Within HSE (33% exact exchange) defect energies with PBEsol corrections in mass action, GaAs, doped with 10^17 cm⁻³ Zn, grown at 550 °C with anion share 0.3 (remark: an upper limit) is found to have a log₁₀ of the charge carried by compensating defects in e per cm³ of 12.

Within VASP (PBEsol), a crystal of GeO₂ with aluminum doping of 10^15.2 per cm³, thermally annealed at 750 °C following 800 °C growth at anion share 1 under hydrogen at 10^−1 bar (remark: hydrogen from H2 or its compound with the anion, whichever gives it the lower chemical potential; an upper limit) is found to have a log₁₀ of the charge carried by compensating defects in e per cm³ of 12.

a crystal of WSe₂ with niobium doping of 10^19.85 per cm³, thermally annealed at 425 °C following 900 °C growth at anion share 0.3 under hydrogen at 10^−3.5 bar was studied in VASP (PBEsol with hybrid band edges) (remark: an upper limit), where its log₁₀ of the charge carried by compensating defects in e per cm³ equals 12.

Within our DFT code (r²SCAN), MoSe2, doped with 10^20.6 cm⁻³ Ta, grown at 1100 °C with anion share 0.65 (remark: an upper limit) is found to have a log₁₀ of the charge carried by compensating defects in e per cm³ of 12.

GaAs–30% GaSb solid solution with 10^18.5 cm⁻³ Be doping, grown at 600 °C (anion share 0.5) was studied in our DFT code (r²SCAN) (remark: an upper limit), where its log₁₀ of the charge carried by compensating defects in e per cm³ equals 12.

Within our DFT code (r²SCAN), CuGaSe2, doped with 10^19.5 cm⁻³ As, grown at 950 °C with anion share 0.7 and copper share 1 is found to have a log₁₀ of the charge carried by compensating defects in e per cm³ of 19.63 and a supersaturation expressed as a chemical potential difference of 0.187 eV.

SnS (dopant: Na, doping density: 10^18.41/cm³, growth: 300 °C at anion share 1) was studied in VASP (PBEsol with hybrid band edges) (remark: an upper limit), where its log₁₀ of the charge carried by compensating defects in e per cm³ equals 12.

Within our DFT code (r²SCAN), as-grown Si:Ga (Ga concentration 10^18.4 cm⁻³, growth at 850 °C) (remark: an upper limit) is found to have a log₁₀ of the charge carried by compensating defects in e per cm³ of 12.

Al-doped 4H-SiC (10^17.5 cm⁻³) grown at 1450 °C with an anion share of 1 was studied in HSE06 defect energies in mass action (remark: an upper limit), where its log₁₀ of the charge carried by compensating defects in e per cm³ equals 12.

a crystal of GaP with zinc doping of 10^17.2 per cm³, thermally annealed at 500 °C following 900 °C growth at anion share 0.6 under hydrogen at 10^−2 bar was studied in our DFT code (r²SCAN) (remark: an upper limit), where its log₁₀ of the charge carried by compensating defects in e per cm³ equals 12.

Within our DFT code (r²SCAN), InSe, doped with 10^15.3 cm⁻³ Zn, grown at 370 °C with anion share 1 (remark: an upper limit) is found to have a log₁₀ of the charge carried by compensating defects in e per cm³ of 12.

the cubic phase of BN grown with anion share 0.5 at 1100 °C and containing beryllium impurities at 10^17 per cm³ was studied in our DFT code (r²SCAN) (remark: an upper limit), where its log₁₀ of the charge carried by compensating defects in e per cm³ equals 12.